Simulation summary

formula, system, theory, remark, "log10 of the probability of reaction per impinging gas molecule at 300 °C, provided the layer does not block it"
NH3* → NH2* + H* on Mo(110) precovered with 3.6 Br/nm², supercell area of 1.12 nm², harmonic transition-state theory on optB88-vdW//rev-vdW-DF2, the same calculation in rev-vdW-DF2 missed its lab check on clean surfaces' barriers; any barrier to entering the layer is left out, -0.1
the reaction Ru(EtCp)(dmpd)* → Ru(dmpd)* + (EtCp)* on Ru(0001) precovered with 0.6 (EtCp) per nm², "1.59 nm² cell, dmpd: 2,4-dimethylpentadienyl", harmonic transition-state theory on RPBE//rev-vdW-DF2, "any barrier to entering the layer is left out; DFT didn't follow the whole path; the saddle is mainly another motion than the bond's breaking; may be too fast, as any rise to the separated fragments isn't counted", -23.8